First-principles data

r2SCAN meta-GGA predicts that AgCd2InS4 (I-42m) (at 6 GPa) has a lowest optical phonon frequency at Γ (imaginary shown as negative) of 18.81 1/cm.

r2SCAN meta-GGA gives Au3 Br3 Cs3 K1 Rb2 (Cm) an electron band mass of 0.43 m0.

DFT (PBEsol) gives FePt$_2$Sb (I4/mmm) a D(E) averaged from about 0.2 eV below to about 0.2 eV above E$_F$ of 0.823 states/eV per atom, a mean carrier speed at the Fermi energy of 2.824 10⁵ m/s, a spin polarization ratio near the Fermi energy of -53.96 %, a Hill shear modulus of 49.69 GPa, a Hill Young's modulus E$_H$ of 136.5 GPa and a single-crystal elastic constant C11 of 229.3 GPa.

r²SCAN+rVV10 predicts that Cd3Zn2SeSTe3 (Cm) has a theoretical lowest direct bandgap of 1.049 eV.

r2SCAN meta-GGA gives Ti5VAu2 (P-4m2) an intrinsic resistivity at 300 K of 38.1 uOhm cm.

r2SCAN meta-GGA predicts that Al$_2$B (P6$_3$/mmc) (cell parameters taken from Al$_2$C) has a D(E) averaged from about 0.2 eV below to about 0.2 eV above E$_F$ of 0.287 states/eV per atom.

PET-OMat-S (machine-learned potential) gives SrAg5 (F-43m) (remark: without LO-TO splitting) a highest optical phonon frequency at Γ of 202 1/cm.

HSE06 hybrid DFT gives CaLaRu$_2$Sn$_2$ (P4mm) a D(E) averaged from about 0.2 eV below to about 0.2 eV above E$_F$ of 0.441 states/eV per atom.

PET-MAD-S 1.6 (machine-learned potential) gives SnSi$_2$Ge$_2$ (Cm) an E$_f$ of 0.07 eV per atom.

r²SCAN+rVV10 predicts that Pd$_3$O$_4$ (Cmmm) has an average volume per atom of 12.3 Å3/atom.

SevenNet-0 (machine-learned potential) predicts that FeGa$_2$ (Fddd) has an average volume per atom of 13.4 Å3/atom.

HSE06 hybrid DFT gives Hf$_2$GeN (P6$_3$/mmc) (-2.4% (0001) biaxial strain) a lowest optical phonon frequency at Γ (imaginary shown as negative) of 62.33 1/cm.